Computed values

Crystal	Space group	Case	Functional	Remark	Highest-frequency Γ mode without LO–TO splitting [cm⁻¹]
beta-MoGe$_{2}$	-	uniaxial strain ε = -1.2% along [100]	PBEsol	without LO-TO splitting	265
Al4 As4 B1 Sb1	Imm2, orthorhombic	-	PET-MAD-S 1.6+D3(BJ) (machine-learned potential)	without LO-TO splitting	568
Al6As5Sb	C222	at 2 GPa	PBEsol	without LO-TO splitting	385
P2 Pb1 Si1	I$\bar{4}$2d, tetragonal	-	r²SCAN	without LO-TO splitting	491
P1 Se4 Y1	P$\bar{1}$, triclinic	-	r2SCAN+D3(BJ)	without LO-TO splitting	474
O8 Pb1 Si2 Sn1	P2/m, monoclinic	-	r²SCAN	without LO-TO splitting	889
Cl2 Ga1 I1	P$\bar{1}$, triclinic	under 2 GPa pressure	LDA	without LO-TO splitting	421
chalcopyrite AgAlS$_{2}$	I$\bar{4}$2d, tetragonal	under 0.5 GPa pressure	PBEsol	without LO-TO splitting	439
Cu$_{2}$Ge (copper germanide)	Fm$\bar{3}$m, cubic	-	PBEsol	without LO-TO splitting	230
Ge1 S1 Sb2 Te3	R3m, rhombohedral	-	r2SCAN+rVV10	without LO-TO splitting	214
Sn3Ge8Pb	P3m1	-2.25% biaxial strain in the (11-20) plane, other dimensions held	PBEsol	without LO-TO splitting	266
MnFe$_{7}$N$_{2}$ (manganese iron nitride)	I4/mmm, tetragonal	-	PET-OMat-S (machine-learned potential)	not the ground state; without LO-TO splitting	616